clean monoclinic HfO2(-111) surface, Cl atom (in Cl3Ge; bonded to Ge, and to Hf of the surface; one of 2 alike) of reacted GeCl4 (split into Cl3Ge (on Hf and O) and Cl (on Hf)), coverage 0.76 per nm² by r²SCAN ΔSCF on r²SCAN+rVV10 geometries (remark: its lab check passed, but had no case like this; other products may be lower) → Cl 2p3/2 core ionization energy (relative to the vacuum level of the surface with no adsorbate, calibrated using one experimental peak) 205.56 eV
fluorinated ZnO(10-10) surface of wurtzite, 11.9 F per nm², Cl atom (bonded to Si, and to Zn of the surface) of intact adsorbed SiMe3Cl, coverage 0.75 per nm² by r²SCAN ΔSCF on r²SCAN+rVV10 geometries (remark: its lab check passed, but had no case like this; the surface is metastable, as it has a lower form; at best metastable, as a reacted form is lower; a bond of the surface opens) → Cl 2p3/2 core ionization energy (relative to the vacuum level of the surface with no adsorbate, calibrated using one experimental peak) 206.70 eV
α-cristobalite SiO2(101) slab with single (Q3) silanols at a coverage of 4.9 nm⁻², Cl atom (in Cl2Sb; bonded to Sb; one of 2 alike) of the adsorbed product of the step O-H* + SbCl3 → O-SbCl2* + HCl, coverage 0.61 per nm² by r²SCAN ΔSCF on r²SCAN+rVV10 geometries (remark: its lab check passed, but had no case like this; the product may have lower forms; less sure, as electrons probably drifted into a level that the hole pulls down) → Cl 2p3/2 core ionization energy (relative to the vacuum level of the surface with no adsorbate, calibrated using one experimental peak) 204.58 eV
fluorinated α-Al2O3(1-102) bearing 8.2 terminal F and 8.2 bridging F per nm², Cl atom (bonded to Al of the surface) of reacted HfCl4 (split into Cl3Hf (on F) and Cl (on Al)), coverage 0.82 per nm² by PBEsol ΔSCF on r²SCAN+rVV10 geometries (remark: its lab check passed, but had no case like this; the surface is metastable, as it has a lower form; other products may be lower) → Cl 2p3/2 core ionization energy (relative to the vacuum level of the surface with no adsorbate, calibrated using one experimental peak) 207.74 eV
clean C54-TiSi2(001), Cl atom (bonded to Mo, and to Ti of the surface; one of 3 alike) of intact adsorbed MoOCl4, coverage 0.64 per nm² by RPBE ΔSCF on r²SCAN+rVV10 geometries (remark: its lab check passed, but had no case like this; the thin slab distorts; the surface is metastable, as it has a lower form; partly dissociated, with a bond stretched by over 18%; at best metastable, as a reacted form is lower) → Cl 2p3/2 BE (vs. EF, one-point calibration to experiment) 198.53 eV